Calculated properties

Task: estimate the r2SCAN+rVV10 result for CaIn2Bi (No. 119).
Answer: volume-normalized absorption cross section of a small nanosphere in water (400–700 nm) 13 μm²/μm³ and volume-normalized absorption cross section of a small nanosphere in water (700–1350 nm) 3.0 μm²/μm³